First-principles data

HISS predicts that a (010)-oriented Sc2HfNiCu2Al3 surface (Amm2) (6.0 Å thick film) has a DOS near E_F (about ±0.2 eV) of 0.690 states/eV per atom.
DFT (PBEsol) gives the (100) surface of Sr2In3 (Fdd2) (5.6 Å film) a calculated band-gap energy of 0.0 eV.
PBEsol0 predicts that Al2InSb3 (Cmc21) has an average volume per atom of 30 A^3/atom.
rVV10 gives InSiTe3 (C2/m) (remark: doubtful: the gap is so narrow that the bands may be inverted) a hole conductivity effective mass (directional harmonic mean) of 0.399 m0.
PBEsol+DMFT predicts that the (001) surface of Mn2VS4 (C2/m) (5.2 Å film) has a largest lasting magnetic moment of any d shell in the paramagnetic regime of 2.522 Bohr magnetons and a largest instantaneous d-electron local moment of 2.977 Bohr magnetons.
r2SCAN meta-GGA predicts that a (110)-oriented HfPtNiIn surface (F-43m) (6.8 Å thick film) has an E_surf of 1.5 J/m^2.
TPSS gives InAl3Ga2PAs5 (Cm) a calculated band-gap energy of 1.2 eV.
r2SCAN meta-GGA gives Ca3Bi3As2PSeS2 (P1) a hole conductivity effective mass (directional harmonic mean) of 0.455 m0, a Voigt–Reuss–Hill shear modulus of 33.77 GPa, a Hill-averaged Young's modulus of 83.63 GPa, an enthalpy of mixing ΔH_mix from the Cm end members Ca3Bi3As2PS3 and Ca3Bi3As2PSe3 of 2.106 meV atom⁻¹, a ν (Hill average) of 0.238 and a longitudinal sound velocity v_l (polycrystalline) of 4.153 km s⁻¹.
PBEsol+DMFT gives nickel at the platinum position (Ni_Pt) in A15 Nb3Pt (1 of 8 replaced) a largest lasting magnetic moment of any d shell in the paramagnetic regime of 0.161 Bohr magnetons and a largest instantaneous d-electron local moment of 1.741 Bohr magnetons.
r2SCAN meta-GGA gives a (110)-oriented HfCu2In surface (Fm-3m) (4.5 Å thick film) an E_surf of 1.5 J/m^2.
rVV10 predicts that ordered PbSnSe0.5STe0.5 (Amm2) has an enthalpy of formation of -0.5 eV per atom.
r²SCAN+SOC predicts that La2PTe (R-3m) has a DOS near E_F (about ±0.4 eV) of 0.418 states/eV per atom.